Computed values

amorphous InGaZnO4, O atom (bonded to 2 Ga and 1 Zn; 3.30 Å from the defect) at interstitial H (charge -1; as H on metal; nearest metals Zn at 1.6 Å, In at 2.1 Å, Zn at 2.8 Å, In at 3.0 Å and Ga at 3.3 Å) / r2SCAN (remark: such values missed their lab check; a learned potential made the glass; usually not the lowest form at this charge; the sign means little, as η is near 1) / quadrupole coupling C_Q of ¹⁷O -4.99 MHz / field-gradient asymmetry η 0.98